DFT results

At the LDA level, Rb3Sc3Te4Se2 (space group C2/m) (remark: doubtful) shows an electron effective mass of 0.67 electron masses. At the LDA level, Pb4HgS5 (space group R-3m) (remark: doubtful) shows an electron effective mass of 0.16 electron masses. At the WC level, Cs2ZrBr3Cl3 (space group P1) (remark: doubtful) shows an electron effective mass of 2.09 electron masses. According to MVS, ZnLiKSe₂ (space group I-4m2) has an electron effective mass of 0.26 electron masses.